DFT results

With HISS, we obtain for the point defect Ca_Hf in monoclinic HfO2 (total magnetic moment 1 μB for q = -1 and 0 μB for q = -2) (remark: one charge is never the lowest (negative U); the host also self-traps holes; from an extrapolated curve; such barriers missed their lab check, and real ones can be far lower) a classical hole capture barrier at charge -2 from the configuration coordinate diagram of 0.00 eV and an Eb (Marcus), hole capture, q = -2 of 0.00 eV.